{"compound": "H-terminated 4H-SiC(0001) (one H per top Si) with 12.2 H per nm² replaced by Cl", "system": "0.98 nm² cell", "method": "HSE06//r2SCAN+rVV10", "remark": "a rebuilt layer, which a real surface needn't reach; on the hexagonally stacked one of this polytype's two terraces; r2SCAN+rVV10 missed its lab check on level shifts", "vacuum-level shift ΔE_vac from the unmodified surface, with the slab-interior potential as reference [eV]": 0.76}
{"compound": "Ge(100) slab with Cl surface coverage of 9.4 atoms per square nanometre, built from the bare p(2×2) surface with buckled dimers", "system": "1.28 nm² cell", "method": "rev-vdW-DF2//r2SCAN+rVV10", "remark": "a rebuilt layer, which a real surface needn't reach; r2SCAN+rVV10 missed its lab check on level shifts", "vacuum-level shift ΔE_vac from the unmodified surface, with the slab-interior potential as reference [eV]": 1.51}
{"compound": "initially bare hexagonal La2O3(0001), after replacing 1.7 O per nm² by 2 Br each", "system": "1.20 nm² cell", "method": "RPBE//r2SCAN+rVV10", "vacuum-level shift ΔE_vac from the unmodified surface, with the slab-interior potential as reference [eV]": 1.39}
{"compound": "diamond(100)-(2×1), with one H on each dimer atom, after replacing 7.9 H per nm² by Br", "system": "1.01 nm² cell", "method": "RPBE//r2SCAN+rVV10", "remark": "r2SCAN+rVV10 missed its lab check on level shifts", "vacuum-level shift ΔE_vac from the unmodified surface, with the slab-interior potential as reference [eV]": 1.94}
{"compound": "fluorinated anatase TiO2(001), with 4.7 terminal F per nm², after adsorbing 4.7 HF per nm²", "system": "1.28 nm² cell", "method": "RPBE//r2SCAN+rVV10", "remark": "a rebuilt layer, which a real surface needn't reach", "vacuum-level shift ΔE_vac from the unmodified surface, with the slab-interior potential as reference [eV]": -0.63}
{"compound": "clean GaAs(110) surface after uptake of 5.9 F atoms/nm²", "system": "1.35 nm² cell", "method": "RPBE//r2SCAN+rVV10", "remark": "a rebuilt layer, which a real surface needn't reach; r2SCAN+rVV10 missed its lab check on level shifts", "vacuum-level shift ΔE_vac from the unmodified surface, with the slab-interior potential as reference [eV]": 1.60}
{"compound": "initially bare α-quartz SiO2(0001), closed by siloxane bridges, after replacing 3.5 O per nm² by S", "system": "1.44 nm² cell", "method": "r2SCAN+rVV10", "vacuum-level shift ΔE_vac from the unmodified surface, with the slab-interior potential as reference [eV]": -0.02}
{"compound": "β-Si3N4(0001) precovered with 6.0 F nm⁻² and 6.0 NH nm⁻², with a further 5.3 HF nm⁻² adsorbed", "system": "1.50 nm² cell", "method": "RPBE//r2SCAN+rVV10", "remark": "a rebuilt layer, which a real surface needn't reach", "vacuum-level shift ΔE_vac from the unmodified surface, with the slab-interior potential as reference [eV]": -0.56}
{"compound": "F-covered GaN(0001) having three F atoms for each four uppermost Ga, at an adsorbed HF coverage of 1.9 nm⁻²", "system": "1.05 nm² cell", "method": "HSE06//r2SCAN+rVV10", "remark": "a rebuilt layer, which a real surface needn't reach; the polar slab has an unscreened field", "vacuum-level shift ΔE_vac from the unmodified surface, with the slab-interior potential as reference [eV]": -0.74}